Computed values

monoclinic TlBiCl<sub>6</sub> (No. 5); r2SCAN; electronic permittivity by r2SCAN: 3.85